DFT results

formula & space group & theory & remark & E$_{form}$ [eV/atom] \\
\hline
GaInSrBaO$_5$ & No. 8 & PBEsol+D3(BJ) & doubtful: it includes the strain energy of another functional's geometry & -2.43 \\
SnTi$_2$S$_2$SeTe$_3$ & No. 1 & MS-B86bl & doubtful: it includes the strain energy of another functional's geometry & -0.67 \\
Ag$_3$KCl$_5$F & No. 38 & PET-MAD-S 1.6 (machine-learned potential) & - & -1.02 \\
PtSnS$_3$Se & No. 8 & HSE06+D3(BJ) & doubtful: it includes the strain energy of another functional's geometry & -0.54 \\